1. α-cristobalite SiO2(101) with 4.9 NH2 per nm², reaction N-H* + MoOCl4 → N-MoOCl3* + HCl, 1.63 nm² cell, gas at 10 Pa: transition-state theory on r²SCAN+rVV10 (remark: not checked against measurements; the adsorbed by-product has given its proton to another atom; the slab has a lower form; the surface is metastable, as it has a lower form) Arrhenius-form activation energy for release of the gaseous product from the surface at 250 °C 0.88 eV, log10(A_des / s⁻¹) for the gaseous product at 250 °C 16.5, base-10 logarithm of the product desorption rate constant in s⁻¹ at 250 °C 8.1
2. a-HfO2 with an OH site density of 6.7 sites/nm², reaction O-H* + LaCp3 → O-La(C5H5)2* + CpH (LaCp3 = tris(cyclopentadienyl)lanthanum), 1.19 nm² slab cell, gas phase at 10 Pa: transition-state theory on ωB97M-V//r²SCAN+rVV10 (remark: not checked against measurements; one patch of a glass that a learned potential made) Arrhenius-form activation energy for release of the gaseous product from the surface at 250 °C 0.44 eV, base-10 logarithm of the product desorption rate constant in s⁻¹ at 250 °C 12.1
3. amorphous Si3N4 with 4.3 NH2 and 4.3 NH per 100 Å² of surface, reaction N-H* + Cu(dmap)2 → N-Cu(dmap)* + Hdmap (Cu(dmap)2 = bis(1-dimethylamino-2-propoxo)copper), 2.33 nm² slab cell, gas phase at 10 Pa: transition-state theory on rev-vdW-DF2//r²SCAN+rVV10 (remark: not checked against measurements; its edge-sharing tetrahedra may be unusually reactive; one patch of a glass that a learned potential made; the slab has a lower form) Arrhenius-form activation energy for release of the gaseous product from the surface at 250 °C 0.81 eV, base-10 logarithm of the product desorption rate constant in s⁻¹ at 250 °C 12.0